Computed values

r²SCAN run on TiIrGe in Pnma finished: E_f = -0.78 eV atom⁻¹
r²SCAN run on LaPd3Ge in Imma finished: E_f = -0.77 eV atom⁻¹
r²SCAN run on Mg2Cd3Se2Te3 in I-4m2 finished: E_f = -0.83 eV atom⁻¹
PET-OMat-S (machine-learned potential) run on CaNi4Si2 in I4/mcm finished: E_f = -0.52 eV atom⁻¹
PET-OMAD-S (machine-learned potential) run on Ba2Mg2BiSbH2 in P21/m finished: E_f = -0.70 eV atom⁻¹
PET-OMAD-S (machine-learned potential) run on Mg6SiCTe2 in Fm-3m finished: E_f = -0.26 eV atom⁻¹
WC run on LiAgMn2TiSe6 in P312 (remark: doubtful: it includes the strain energy of another functional's geometry) finished: E_f = -0.63 eV atom⁻¹
PBEsol run on Ti6WO12 in R-3 finished: E_f = -2.79 eV atom⁻¹
LDA run on Ag7Cu2 in P-1 (remark: doubtful: it includes the strain energy of another functional's geometry) finished: E_f = 0.10 eV atom⁻¹
vdW-DF3-opt1 run on La6PtSe5 in C2/m (remark: doubtful: it includes the strain energy of another functional's geometry) finished: E_f = -1.88 eV atom⁻¹
r²SCAN run on Hf2NbWC4 in C2/m finished: E_f = -0.75 eV atom⁻¹
rVV10 run on WReS4 in Pmmn, 2D sheet, 1 layer finished: E_f = -0.54 eV atom⁻¹
r²SCAN run on Ca4YSe5 in I4/m finished: E_f = -2.25 eV atom⁻¹
r²SCAN run on Ca4Bi4O8ICl3 in Cm finished: E_f = -2.17 eV atom⁻¹
PET-MAD-S 1.6 (machine-learned potential) run on Sc2RuIr in Fm-3m finished: E_f = -0.91 eV atom⁻¹
PET-OMat-S (machine-learned potential) run on HgMoNiIr in I4/mmm finished: E_f = 0.07 eV atom⁻¹
PET-OMAD-S+D3(BJ) (machine-learned potential) run on HfSn2PtSe8 in Cm finished: E_f = -0.57 eV atom⁻¹
PBEsol run on YCuSe2 in P3m1 finished: E_f = -1.24 eV atom⁻¹
LDA run on NbW2SSe5 in Cm (remark: doubtful: it includes the strain energy of another functional's geometry) finished: E_f = -0.77 eV atom⁻¹
r²SCAN run on RhCoNiAl3 in P4mm (remark: doubtful: it includes the strain energy of another functional's geometry) finished: E_f = -0.80 eV atom⁻¹
PBEsol run on ordered ZnS0.6Se0.4 in Immm finished: E_f = -0.50 eV atom⁻¹
MACE-MPA-0 (machine-learned potential) run on Ti6P2O in C2/m finished: E_f = -1.35 eV atom⁻¹
r²SCAN run on Tl2HgSiTe4 in I-42m (remark: doubtful: it includes the strain energy of another functional's geometry) finished: E_f = -0.25 eV atom⁻¹
r²SCAN run on Fe5Al8 in I-43m (remark: doubtful: it includes the strain energy of another functional's geometry) finished: E_f = -0.21 eV atom⁻¹